Simulation summary

[HSE06 hybrid DFT] w-AlN with 8.33% Y on the cation sublattice, ordered as complete columns parallel to c, fully relaxed Al44Y4N48 supercell, single-domain (remark: not checked against measurements): stress-form piezoelectric constant (e33) = 1.57 C/m2, stress-form piezoelectric constant (e31) = -0.63 C/m2, stress-form piezoelectric constant (e15) = -0.38 C/m2, clamped-film piezoelectric coefficient e31,f = -1.12 C/m2
[HSE06-D3(BJ)//r²SCAN+rVV10] amorphous Si3N4, surface groups: 4.3 NH2/nm² + 4.3 NH/nm², reaction [C5H7O2]* + Ru(PhEt)(Et-chd) → [C5H7O2]Ru(PhEt)* + Et-chd (Ru(PhEt)(Et-chd) = (1-ethyl-1,4-cyclohexadiene)(ethylbenzene)ruthenium) at a full inhibitor layer of acetylacetone (enol) (bound by Hacac + NH2* → C5H7O2* + NH3; 3.4 per nm²), 1.16 nm² periodic slab model (remark: not checked against measurements; from a constrained structure, not a true saddle; its edge-sharing tetrahedra may be unusually reactive; one patch of a glass that a learned potential made; the products lie above the transition state; the slab has a lower form): transition-state level, with the zero of energy at the separated reactants = 1.42 eV
[DFT-LDA] Ruddlesden-Popper Sr4Ti3O10 with 1 Sn for Ti in 2 formula units, stress-free, space group C2/m, the ideal Ruddlesden-Popper cell's axes a ≤ b (remark: not checked against measurements): a = 3.863 angstrom, unit cell parameter b = 3.863 angstrom, cell length c = 28.018 angstrom, unit-cell volume per formula unit (V/Z) = 209.09 Å³, average cation–anion–cation bond angle between linked octahedra = 172.9 degrees
[r²SCAN-D4//ωB97X-D3(BJ)] the gas-phase oxidative addition Ir(acac)(cod) + HI → IrH(acac)(cod)I, acac: acetylacetonate, cod: 1,5-cyclooctadiene (remark: the same calculation in ωB97M-V missed its lab check on activation energies): enthalpy of activation at 298 K (singlet pathway, from separated reactants) = -37.9 kJ/mol
[r²SCAN+rVV10//rev-vdW-DF2] Cp adsorbed on Al-terminated θ-CuAl2(001) (remark: the same calculation in rev-vdW-DF2 missed its lab check): reaction energy of formation from gaseous CH4 and gaseous H2 = 5.75 eV
[HSE06 hybrid DFT] an interstitial O2 molecule in amorphous In-Ga-Zn oxide (In:Ga:Zn = 1:1:2), at a site beside a void where it rests at charge 0 as a triplet O2 molecule, with O bonded to no metal, and O bonded to no metal (remark: a learned potential made the glass; not checked against measurements, and a related check on crystals missed; one site in one model): E_CBM - E(0/-2) = 0.35 eV, E_CBM - E(0/-1) = 0.30 eV, E_CBM - E(-1/-2) = 0.40 eV
[DFT-LDA] 5-layer stack of BN in Ab Bc Ab Bc Cb stacking, site order: bottom to top, uppercase = anion (remark: not checked against measurements): lattice parameter fixed to that of the isolated monolayer = 2.489 angstrom, out-of-plane potential difference (top minus bottom, in vacuum) = 150.1 mV, 2D electric polarization along the upward surface normal = 1.329 pC/m
[ωB97M(2)//PBE0-D3(BJ)] gas-phase reaction SnMe3(OEt) → SnMe3 + OEt (remark: not checked against measurements): bond dissociation enthalpy, ΔH_298 = 349.4 kJ/mol
[r2SCAN meta-GGA] interstitial O in amorphous In-Ga-Zn oxide (In:Ga:Zn = 1:1:4), at a site where it rests at charge 0 as a peroxide ion, with O bonded to Zn at 2.00 Å, In at 2.23 Å, and O bonded to Zn at 1.97 Å, Zn at 1.98 Å (remark: a learned potential made the glass; not checked against measurements, and a related check on crystals missed; the RPA puts such levels lower in energy; one site in one model; includes a lasting rearrangement of the glass): E_CBM - E(0/-2) = 0.81 eV
[r²SCAN+rVV10] non-polar orthorhombic (Pbcn) ZrO2 with Sn on 37.5% of the cation sites, stress-free, one quasi-random Zr20Sn12O64 cell: mean net Bader charge of Sn = 2.61 e, mean net Bader charge of Zr = 2.71 e, mean net Bader charge of O = -1.33 e
[HSE06 (relaxed in HSE06) + transition-state theory with r²SCAN prefactors] an O vacancy in amorphous In-Ga-Zn oxide (In:Ga:Zn = 1:3:2), 168-atom sample no. 4 (remark: a learned potential made the glass; not checked against measurements; corrected for the glass's own relaxation): Arrhenius activation energy of the defect diffusivity (q = +2, 100–400 °C) = 1.51 eV, lg(D_0 / cm² s⁻¹), charge state +2, Arrhenius fit over 100–400 °C = -0.9
[r²SCAN + harmonic transition-state theory] regular O atom near the a-HfO2/a-InGaZn4O7 interface, 3.1 Å into the amorphous HfO2 from interface 2, total charge +1, reaction: O-H → H on another O, sought towards the channel's middle (remark: one path at one site in one model; only H's modes are counted, with one too many at the saddle; no tunnelling; not checked against measurements): k_H/k_D for the forward reaction at 125 °C = 1.8, k_H/k_D for the forward reaction at 400 °C = 1.4